Calculated properties

According to r2SCAN+rVV10, a tetragonal P4mm PbTiO₃(001) ferroelectric capacitor with Pt(001) electrodes under short-circuit boundary conditions (21 cation planes thick, ending in TiO2, fcc Pt strained to fit the film, abrupt single-domain model, at the interface that the polarization points away from) (remark: not checked against measurements) has a height of the first electrode layer above the film's outermost cations of 2.35 Å, a rumpling of the electrode's first atomic plane of 0.00 Å, a Bader charge per unit area of the electrode half nearer the interface of 1.60 e/nm², an average net Bader charge of the outermost O in the film of -1.10 e and a Δz_max of the film's O beyond its outermost cations of 0.28 Å.
According to r2SCAN+rVV10, an MFM capacitor at V = 0 (film: Pca21 Hf₀.₅Zr₀.₅O₂ (001), both electrodes: Mo (110)) (6 cation planes thick, ordered alloy, bcc Mo strained to fit the film, abrupt single-domain model, polarization counted from cubic fluorite, at the interface that the polarization points toward) (remark: not checked against measurements; the film reconstructed here) has a height of the first electrode layer above the film's outermost cations of 2.57 Å, a rumpling of the electrode's first atomic plane of 0.30 Å, a Bader charge per unit area of the electrode half nearer the interface of 0.38 e/nm², an average net Bader charge of the outermost O in the film of -1.26 e and a Δz_max of the film's O beyond its outermost cations of 1.09 Å.
According to r2SCAN+rVV10, a shorted capacitor of polar (Pca21) Hf0.5Zr0.5O2 (001) between W(110) electrodes (8 cation planes thick, ordered alloy, bcc W strained to fit the film, single domain, polarization counted from cubic fluorite, with Si in place of all the outermost cations at its top interface, polarized away from the top interface, at the interface that the polarization points away from) (remark: not checked against measurements; an interface reacted; the film reconstructed here) has a height of the first electrode layer above the film's outermost cations of 2.67 Å, a rumpling of the electrode's first atomic plane of 0.23 Å, a Bader charge per unit area of the electrode half nearer the interface of 5.46 e/nm², an average net Bader charge of the outermost O in the film of -1.31 e and a Δz_max of the film's O beyond its outermost cations of 1.43 Å.